gas-phase ion-pair formation e⁻ + GeH3(vinyl) → GeH2(vinyl)⁺ + H⁻ + e⁻ by r2SCAN-D4//ωB97X-D3(BJ) (remark: not checked against measurements) → 0 K thermochemical limit for the reaction 9.95 eV
zincblende CdS [F-43m], substitutional cobalt on the cadmium site, with the pure elements as reservoirs by DFT-HSE06 (remark: a hybrid suits this metal reservoir poorly; not checked against measurements) → defect formation energy E^f for a mid-gap Fermi level -0.22 eV, stable charge state q at midgap EF 0.00 e, ΔEf(q = 0) with the Fermi energy at the VBM -0.22 eV
amorphous Ga-Zn mixed oxide with a molar Ga-to-Zn ratio of 1:1, Zn atom (bonded to 5 O; 3.99 Å from the defect) at an O vacancy holding one H (charge -1; as H on metal; the missing O was bonded to 2 Ga and 2 Zn; nearest metals Ga at 1.3 Å, Zn at 1.8 Å, Zn at 2.1 Å, Zn at 3.2 Å and Zn at 3.4 Å) by DFT-r2SCAN (remark: such values missed their lab check; a learned potential made the glass; metals trap two of the electrons, and in HSE06 such forms are almost never as stable as charge +1) → nuclear quadrupole coupling constant C_Q of ⁶⁷Zn 15.4 MHz, EFG asymmetry parameter η 0.39
diamond (C), titanium substitutional, charge -1, spin 1/2, about D2d symmetry, nucleus: C with 4 C at 1.54 to 1.56 Å, 2.96 Å from the atom with the most spin, mean of 4 alike by PBEsol on HSE06 geometries → A_iso(¹³C) -1.49 MHz, ¹³C anisotropic hyperfine parameter b (A∥ = a + 2b) 0.47 MHz, spin-up minus spin-down electron count in the atom's Voronoi cell 0.001 electrons